First-principles data

r2SCAN+rVV10 predicts that Pt4AlSn3Te4 (P1, no. 1) has a shear modulus of 46 GPa and an elastic modulus (E) of 121 GPa. r²SCAN predicts that FeCo11 (P-62m, no. 189) has a shear modulus of 50 GPa and an elastic modulus (E) of 140 GPa. r²SCAN gives ZrSiO (P4/nmm, no. 129) a shear modulus of 122 GPa and an elastic modulus (E) of 300 GPa. LDA predicts that TiNb3Re2B4 (Amm2, no. 38) has a shear modulus of 211 GPa and an elastic modulus (E) of 517 GPa. r²SCAN predicts that YAc8Sc7O24 (P-1) has a shear modulus of 82 GPa and an elastic modulus (E) of 209 GPa. r2SCAN+rVV10 predicts that Ac3AgS2 (Cmcm, no. 63) has a shear modulus of 29 GPa and an elastic modulus (E) of 75 GPa. GGA-PBEsol predicts that Na2RuRhGa4 (P4/mmm, no. 123) has a shear modulus of 32 GPa and an elastic modulus (E) of 82 GPa. r²SCAN predicts that Ni3In2Sb (P-3m1, no. 164) has a shear modulus of 54 GPa and an elastic modulus (E) of 141 GPa. r²SCAN predicts that Pb2O3 (P21/c) has a shear modulus of 20 GPa and an elastic modulus (E) of 49 GPa. r²SCAN gives MgIr2Al (P4/mmm, no. 123) a shear modulus of 117 GPa and an elastic modulus (E) of 293 GPa. r2SCAN+U predicts that CuMg6Ni11O18 (P1) has a shear modulus of 112 GPa and an elastic modulus (E) of 282 GPa. r²SCAN predicts that Bi2MgCdZnI12 (P312, no. 149) has a shear modulus of 5 GPa and an elastic modulus (E) of 13 GPa. r²SCAN gives Heusler Ru2TaAl (Fm-3m) a shear modulus of 150 GPa and an elastic modulus (E) of 378 GPa. r2SCAN+rVV10 gives TlCu2GeTe4 (I-42m, no. 121) a shear modulus of 10 GPa and an elastic modulus (E) of 28 GPa. r²SCAN predicts that BaZr2IrTe6 (C2/m, no. 12) has a shear modulus of 14 GPa and an elastic modulus (E) of 37 GPa. r2SCAN+rVV10 predicts that Na5Li(C2O4)3 (P1, no. 1) has a shear modulus of 20 GPa and an elastic modulus (E) of 52 GPa.